Computed values

With PBEsol ΔSCF on HSE06 geometries, we obtain for an O atom (bonded to 3 Al at 1.79 to 1.92 Å; 3.9 Å into the amorphous Al2O3 from the interface) in a stack of Al2O3 on the As-terminated (001) face of GaAs (remark: atoms' shifts narrowly missed their lab check; one small model of the interface) a core-level O 1s binding-energy shift (relative to the mean line inside the amorphous Al2O3) of -0.54 eV, an initial-state part of the O 1s shift (relative to the mean line inside the amorphous Al2O3) of -0.40 eV and a final-state (screening) part of the O 1s shift (relative to the mean line inside the amorphous Al2O3) of -0.14 eV. With HISS + transition-state theory with a kT/h prefactor, we obtain for an O vacancy near the interface of SiO2 on Si(001) (model 2) (1.4 Å into the Si from interface 1, total charge 0, reaction: Si-Si + H2O → Si-OH + H-Si) (remark: one path at one site in one model; may include a change elsewhere in the stack; not checked against measurements) a log10 of the zero-point-corrected forward rate per second (at 125 °C) of -4.7, a log10 of the zero-point-corrected forward rate per second (at 400 °C) of 2.7, a log10 of the zero-point-corrected reverse rate per second (at 125 °C) of -6.6 and a log10 of the zero-point-corrected reverse rate per second (at 400 °C) of 1.6.